r²SCAN run on Ca2MnZn3Ge4 [P-4m2] finished: density of states at the Fermi energy = 0.14 per eV per atom
r²SCAN run on SrPd2Ga4 [Pnma] finished: density of states at the Fermi energy = 0.30 per eV per atom
r²SCAN run on CaAlIrO6 [P-31c] finished: density of states at the Fermi energy = 0.22 per eV per atom
r²SCAN run on L1₀-ordered AgAu finished: density of states at the Fermi energy = 0.26 per eV per atom
r²SCAN run on LaCo2Sn2 [P4/nmm] finished: density of states at the Fermi energy = 0.63 per eV per atom
r²SCAN run on Zr3CS3 [P21/m] finished: density of states at the Fermi energy = 0.22 per eV per atom
r²SCAN run on LaCo4 [I4/mmm] finished: density of states at the Fermi energy = 0.67 per eV per atom
r²SCAN run on LaPd2Si2 [I4/mmm] finished: density of states at the Fermi energy = 0.46 per eV per atom